MgCu5 (C2/m), (100) surface plane, 7.8 Å film
functional: r2SCAN+D3(BJ)-ATM
mean density of states in a window of roughly ±0.2 eV centred on EF: 0.302 states/eV per atom

KAgSe (P4/nmm), (100) surface plane, 4.4 Å film
functional: DFT-HSE06
mean nearest-neighbour distance: 2.800 angstrom
slab thickness between the outermost nuclei: 2.909 angstrom
minimum atomic pair distance r_min: 2.639 angstrom

TaGaOCl4 (C2)
functional: rVV10
cell volume per atom: 23 Å3/atom

Cd2Zn3Hg3S2Te6 (C2)
functional: Stillinger-Weber (force field)
bulk modulus B: 53 GPa

NbRh (Pmma), (001) surface, 9.6 Å film
functional: DFT-HSE06
mean density of states in a window of roughly ±0.2 eV centred on EF: 0.815 states/eV per atom

Pt7Au2 (P-31m), (0001) surface plane, 13.7 Å film
functional: TM
mean density of states in a window of roughly ±0.2 eV centred on EF: 1.464 states/eV per atom

Rh6TiAl (Pmm2)
functional: DFT-r2SCAN
crystal density: 10.33 g/cm^3
mean nearest-neighbour distance: 2.676 angstrom
average distance from Al to its 12 nearest neighbors: 2.695 angstrom
average distance from Ti to its 12 nearest neighbors: 2.705 angstrom

MnCo4 (I4/m), (101) surface plane, 8.7 Å film
functional: DFT-r2SCAN
mean nearest-neighbour distance: 2.399 angstrom
slab thickness between the outermost nuclei: 8.218 angstrom
minimum atomic pair distance r_min: 2.356 angstrom